Calculated properties

Calculations on Ba4P2O [I4/mmm, No. 139] with DFT (r2SCAN) yield a volume per atom of 31.8 Å3/atom.
With r²SCAN+U, we obtain for Cr4K3F12 [R-3, No. 148] a density of 3.36 g/cm^3 and an energy relative to competing phases of 26 meV atom⁻¹.
With DFT (r2SCAN), we obtain for Mn2BiNaO6 [R-3, No. 148] a theoretical bandgap energy of 2.36 eV.
Calculations on CdBa2O2S [R3m, No. 160] with DFT (r2SCAN) yield an O p character of the valence band edge of 86 %.